Bi3InTa4O16 [P2, no. 3] by DFT-HSE06 => computed least direct gap 4.26 eV, computed band gap with spin-orbit coupling 4.07 eV, density 8.82 g/cm³, energy above competing phases 55 meV/atom
In7V8WO28 [C2, no. 5] by r2SCAN+U => density 5.22 g/cm³, energy above competing phases 72 meV/atom
TiV2 [I4/mmm, no. 139] by DFT-r2SCAN (remark: 47% if the elements aren't told apart) => share of the equilibrium shape on its main form of face 35 %
Mg2ZnTe3 [Cc, no. 9], (010) face by the study of adsorption in HSE06 (starting from r2SCAN's structures) => adsorption energy of CO by HSE06 -0.39 eV
MnNi3Ge2 [P6_3/mmc, no. 194] by DFT-r2SCAN => energy of the cheapest swap of two unlike atoms 0.65 eV
UBr3F [C2/m, no. 12] by r2SCAN+D4 => exfoliation energy 9.0 meV/Å²
La3Pd4In7 [C2/m], (20-1) surface by r2SCAN+rVV10 => surface energy 1.2 J/m2
InAsSe [P3m1, no. 156] by DFT-r2SCAN => bulk modulus 21 GPa
Sr3Al3NbSi2O14 [P321] by DFT-HSE06 => net magnetic moment 0.0 μB/atom
Al4GeO8 [C2/m, no. 12], nitrogen in an interstitial position (N_i) by the study of a defect (r2SCAN, against HSE06's band edges) => defect's formation energy in mid-gap, under the growth that favours it 5.55 eV, interstitial's formation energy in mid-gap, from its element 4.52 eV
L12 Pd3Pb by DFT-r2SCAN => density 12.92 g/cm³, energy above competing phases -63 meV/atom, cohesive energy 4.08 eV/atom, states at Fermi level 0.18 per eV per atom; vs lab value: density 13.32 g/cm³ (synthetic)
Zr6GaC4 [Cmcm, no. 63] by DFT-r2SCAN (remark: the magnetic order is undecided) => net magnetic moment 0.0 μB/atom